We ran ωB97M-V//ωB97X-D3(BJ) on gaseous Ir(thd) (name: (2,2,6,6-tetramethyl-3,5-heptanedionato)iridium) (remark: a ground state's spin is unsure) and found that its change in the anion's energy on relaxing from the neutral's geometry is -0.24 eV.
When gaseous MnS (name: manganese monosulfide) is calculated with ωB97M-V//ωB97X-D3(BJ) (remark: a ground state's spin is unsure), the change in the anion's energy on relaxing from the neutral's geometry is -0.14 eV.
We ran ωB97M-V//ωB97X-D3(BJ) on gaseous IrF2Cl2 (name: dichlorodifluoroiridium) and found that its change in the anion's energy on relaxing from the neutral's geometry is -0.20 eV.
When gaseous Te(NMe2) (name: (dimethylamido)tellurium) is calculated with ωB97M-V//ωB97X-D3(BJ), the change in the anion's energy on relaxing from the neutral's geometry is -0.40 eV.